Calculations on Rb2Ag2ZrSeS3 (P1, triclinic) with r2SCAN+rVV10 yield a band centre from the valence band top (filled shells, Se 4p) of -1.91 eV, an electrons per atom (filled shells, S 3p) of 4.9 and a band centre from the valence band top (filled shells, S 3p) of -2.27 eV.
Calculations on silver tetrathioarsenate (P-43n, cubic) with r²SCAN yield a band centre from the valence band top (filled shells, S 3p) of -3.60 eV.
Calculations on the silver bismuth bromide AgBiBr4 (P2/m, monoclinic) with r2SCAN+rVV10 yield a band centre from the valence band top (filled shells, Br 4p) of -2.61 eV.
Calculations on the cesium thallium bismuth iodide CsTl2BiI6 (R3, rhombohedral) with r2SCAN+rVV10 yield a band centre from the valence band top (filled shells, Bi 6s) of -10.53 eV, an electrons per atom (filled shells, Bi 6p) of 2.3, an electrons per atom (filled shells, I 5p) of 5.3 and a band centre from the valence band top (filled shells, I 5p) of -1.57 eV.